Computed values

N on S's site in Ag3PS4 (Pmn21) (site 2a at 0 0.08 0.6) was studied in r2SCAN with HSE06 band edges, where its no. of unpaired e⁻ (charge +1) equals 0.00, its no. of unpaired e⁻ (charge 0) equals 1 and its no. of unpaired e⁻ (charge -1) equals 0.00.
Within DFT (r2SCAN), B1 CaO(110) surface (a half layer of CaO termination above CaO) is found to have a perpendicular relaxation of the outermost calcium atoms away from the slab's central plane of -0.16 Å and a perpendicular relaxation of the outermost oxygen atoms away from the slab's central plane of -0.18 Å.
Ni3SnP4O16(010) surface (Pm, No. 6) (2 O termination above Ni2P2O4, from the bulk band edges) was studied in hybrid DFT (HSE06), where its E_vac − E_CBM equals 7.87 eV.
Within DFT (r2SCAN), Mg3Ba2Si4(001) surface (C2/m, No. 12) (Si termination above Ba) is found to have a specific surface energy of 0.62 J/m^2.
Within r2SCAN with HSE06 band edges, Mg vacancy in diopside (CaMgSi2O6) (C2/c) (in the growth that favours it most) (remark: further charges may be stable) is found to have a midgap formation energy of 1.87 eV.
Within hybrid DFT (HSE06), Al2BaTe4(110) surface (P4/nbm, No. 125) (a half layer of Ba termination above Te, from the bulk band edges) is found to have an ionization potential (IP) of 4.24 eV.
Within DFT (r2SCAN), F on O's site next to Zn on Sn's site in rutile SnO2 (P42/mnm) is found to have a transition level ε(0/-) measured from the VBM of 0.26 eV.
Within DFT (r2SCAN), WPdSrO6(0001) surface (P312, No. 149) (a half layer of Sr termination above 3 O) is found to have a perpendicular relaxation of the outermost strontium atoms away from the slab's central plane of -0.51 Å.
Within hybrid DFT (HSE06), H_{i} in MoCdTeO6 (P-42_1m, No. 113) is found to have a transition level ε(+/0) measured from the VBM of 2.93 eV and a transition level ε(+/0) measured down from the CBM of 1.39 eV.
Within DFT (r2SCAN), TiMgN2 (R-3m, No. 166) is found to have a dNN(Ti–N) of 2.08 Å and a dNN(Mg–N) of 2.20 Å.
Within r2SCAN+rVV10 with HSE06 band edges, interstitial S in Cs3AsS4 (Pnma) is found to have a luminescence band width at 300 K for capture of an electron by the defect with charge +1 of 0.39 eV.
Within r2SCAN+U, the (001) surface of MgV4O10 (P-1) (ending in half a plane of Mg over O, from the bulk band edges) is found to have an E_vac − E_CBM of 4.82 eV.